{"compound": "Cu2InSnSb2", "space_group": "R3m, no. 160", "method": "DFT-LDA", "density of states within about 0.2 eV of the Fermi level [states/eV per atom]": 0.405}
{"compound": "Zr2Ti2PbSn", "space_group": "I4mm, no. 107", "method": "vdW-DF-C09", "density of states within about 0.2 eV of the Fermi level [states/eV per atom]": 1.147}
{"compound": "PtAgCuAl", "space_group": "P42/mmc, no. 131", "method": "r2SCAN meta-GGA", "density of states within about 0.2 eV of the Fermi level [states/eV per atom]": 0.391}
{"compound": "CaHfCu4Al2", "space_group": "P-6m2, no. 187", "method": "rVV10", "density of states within about 0.2 eV of the Fermi level [states/eV per atom]": 0.480}
{"compound": "HfNb2C2", "space_group": "R-3m", "method": "HSE06 hybrid DFT", "density of states within about 0.2 eV of the Fermi level [states/eV per atom]": 0.195}
{"compound": "HfZrNi4B4", "space_group": "Cmmm", "method": "DFT (PBEsol)", "density of states within about 0.2 eV of the Fermi level [states/eV per atom]": 0.538}
{"compound": "WAlO4", "space_group": "Cmmm, no. 65", "system": "+3.6% biaxial strain in the (010) plane", "method": "mBEEF", "density of states within about 0.2 eV of the Fermi level [states/eV per atom]": 0.174, "energy relative to the unstrained cell [meV/atom]": 42.95, "mean in-plane stress, positive in tension [GPa]": 18.22}
{"compound": "YNi4Al", "space_group": "Cmmm", "method": "r2SCAN+rVV10", "density of states within about 0.2 eV of the Fermi level [states/eV per atom]": 0.523}
{"compound": "TiW2", "space_group": "P-3m1, no. 164", "method": "MS1", "density of states within about 0.2 eV of the Fermi level [states/eV per atom]": 1.026, "mean Fermi velocity [10⁵ m/s]": 3.825}
{"compound": "VGeAs", "space_group": "I4mm", "method": "GW (G0W0@PBEsol)", "density of states within about 0.2 eV of the Fermi level [states/eV per atom]": 0.557, "mean Fermi velocity [10⁵ m/s]": 4.311}
{"compound": "Ta3FeRh2", "space_group": "P4/mmm, no. 123", "method": "r2SCAN meta-GGA", "density of states within about 0.2 eV of the Fermi level [states/eV per atom]": 0.918}
{"compound": "Ca2ZnAl", "space_group": "Cmcm", "method": "DFT (PBEsol)", "density of states within about 0.2 eV of the Fermi level [states/eV per atom]": 0.669, "shear modulus (Hill average) [GPa]": 22.77, "Young's modulus (Hill average) [GPa]": 57.60, "Poisson's ratio (Hill average)": 0.265, "longitudinal speed of sound in a polycrystal [km/s]": 4.901, "transverse speed of sound in a polycrystal [km/s]": 2.772}